r2SCAN meta-GGA predicts that B trapped at a vacancy of Al in Ru2Al3 (I4/mmm) (the lowest of the inequivalent Al sites, B next to 4 Ru and 1 Al) has a minimum B-Ru distance of 2.13 Å, a minimum B-Al distance of 2.23 Å and a d(B–nearest ideal Al site) of 0.70 Å.